compound & symmetry & case & theory & remark & result \\
\hline
hydroxylated (0001) surface of α-Al2O3 at a bridging OH coverage of 15.3 nm⁻² & - & band of the Si-O stretch of O bonded to two Al and Si (one mode per cell) at the reacting site after the step O-H* + SiCl4 → O-SiCl3* + HCl, 1.4 nm² cell & rev-vdW-DF2 & such values missed their lab check in r2SCAN+rVV10; the product may have lower forms & harm. freq. 991 cm-1 \\
α-cristobalite SiO2(101) surface with 4.9 single silanol groups per nm² & - & band of the antisymmetric Si-C stretch of CH3 bonded to Si (mixed with the rock of CH3 bonded to Si; skeletal bend at Si bonded to two C, N and O; one mode per cell) at the reacting site after the step O-H* + SiMe2(NMe2)2 → O-SiMe2(NMe2)* + HNMe2, 1.6 nm² cell & r²SCAN+rVV10 & such values missed their lab check in r2SCAN+rVV10; the product may have lower forms & harm. freq. 807 cm-1; harmonic frequency with H replaced by D 724 cm-1 \\
clean Si(001)-2×1 & - & band of the antisymmetric stretch of H bonded to two Si (one mode per cell) at the reacting site after the step Si2H6(g) → Si2H5* + H* (at the two atoms of one dimer (bare Si and bare Ge)), 2.4 nm² cell & GGA-PBEsol & the product may have lower forms & harm. freq. 1731 cm-1 \\
β-Si3N4(0001) covered with NH2 (6.0 nm⁻²) and NH (6.0 nm⁻²) & - & band of the twist of NH2 bonded to two Si (mixed with the Mo-N stretch of N bonded to Mo and Si; the higher in wavenumber of 2 such; one mode per cell) at the reacting site after the step N-H* + MoF6 → N-MoF5* + HF, 1.5 nm² cell & rev-vdW-DF2 & such values missed their lab check in r2SCAN+rVV10; the product may have lower forms & harm. freq. 1121 cm-1 \\
OH-covered monoclinic HfO2(-111) (2.3 terminal OH nm⁻², 2.3 bridging OH nm⁻²) & - & band of the symmetric C-H stretch of CH3 bonded to N (2 modes per cell) at the reacting site after the step O-H* + SiMe2(NMe2)2 → O-SiMe2(NMe2)* + HNMe2, 1.3 nm² cell & GGA-PBEsol & such values missed their lab check in r2SCAN+rVV10; the product may have lower forms & intensity-weighted mean harmonic frequency 2914 cm-1 \\
c-indium oxide & - & (Vac_{In} + H_{i}) complex, charge -2, C1 symmetry, local vibrational mode: the highest of 3, mainly a stretch of O-H & HSE06 at r²SCAN's lattice & rough, as the stretch pulls hard on its neighbours & harm. freq. 3431 cm-1 \\
AlN(10-10) with NH2 and H coadsorbed one per site on all first-layer Al and N atoms respectively & - & band of the scissor of NH2 bonded to Al (6 modes per cell), 0.9 nm² cell & GGA-PBEsol & - & intensity-weighted mean harmonic frequency 1489 cm-1 \\
sinoite (disilicon dinitride oxide) & - & B_{Si} defect, charge -1, C1 symmetry, local vibrational mode: the highest of 3, mostly of atoms other than the defect's B, in a phonon gap & r²SCAN & its lab check passed, but had no case like this & harm. freq. 838 cm-1 \\
gaseous GeF3⁺ & - & singlet, cation of: trifluorogermyl radical & ωB97X-D3(BJ) & - & ω_harm (mode 1 of 6, numbered by increasing wavenumber) 219 cm-1; ω_harm (mode 2 of 6, numbered by increasing wavenumber) 223 cm-1; ω_harm (mode 3 of 6, numbered by increasing wavenumber) 224 cm-1; ω_harm (mode 4 of 6, numbered by increasing wavenumber) 786 cm-1; ω_harm (mode 5 of 6, numbered by increasing wavenumber) 905 cm-1; ω_harm (mode 6 of 6, numbered by increasing wavenumber) 906 cm-1 \\
4H-SiC & P63mc & N on C's site next to interstitial N, 4H polytype, charge 0, Cs symmetry, local vibrational mode: the 3rd highest of 5 & r²SCAN & - & harm. freq. 1025 cm-1; harmonic LVM frequency (defect nitrogen pair as ¹⁵N¹⁵N instead of ¹⁴N¹⁴N) 1000 cm-1 \\